Computed values

Within r2SCAN+rVV10, an a-Si2N2O surface with 1.7 NH2, 3.4 OH and 3.4 NH per nm², after 5.1 HF per nm² have adsorbed (1.18 nm² supercell) (remark: a rebuilt layer, which a real surface needn't reach; from a provisional projection; one patch of a glass that a learned potential made; the starting surface has a lower form) is found to have an arithmetic mean of the F-Si ICOHP over added F atoms bonded to 1 Si of -8.84 eV and a mean fluorine–silicon bond order (ICOBI) for added fluorine bound to 1 Si of 0.65. β-phase Si3N4(0001) with 6.0 NH2 and 6.0 NH per nm² and 5.3 HF per nm² adsorbed on it (1.50 nm² supercell) was studied in r2SCAN+rVV10 (remark: from a provisional projection), where its arithmetic mean of the F-Si ICOHP over added F atoms bonded to 1 Si equals -8.60 eV and its mean fluorine–silicon bond order (ICOBI) for added fluorine bound to 1 Si equals 0.63. the (11-20) face of 4H-SiC, initially bare, after uptake of 1.9 F per square nanometre (1.07 nm² supercell) was studied in r2SCAN+rVV10 (remark: from a provisional projection), where its arithmetic mean of the F-Si ICOHP over added F atoms bonded to 1 Si equals -8.75 eV and its mean fluorine–silicon bond order (ICOBI) for added fluorine bound to 1 Si equals 0.66. Within r2SCAN+rVV10, α-quartz SiO2(10-10) with 7.6 vicinal silanols per nm², after adsorbing 4.6 HF per nm² (1.31 nm² supercell) (remark: from a provisional projection) is found to have an arithmetic mean of the F-Si ICOHP over added F atoms bonded to 1 Si of -9.00 eV and a mean fluorine–silicon bond order (ICOBI) for added fluorine bound to 1 Si of 0.66.